formula	space group	case	theory	result
wurtzite aluminium nitride	-	-	DFT (PBEsol)	hole mass (harmonic mean over directions) 0.656 m_e
Na2H3CO4F	P21/m	ε_biax = -2% in the (010) plane	HSE06@PBE	calculated band gap 7.25 eV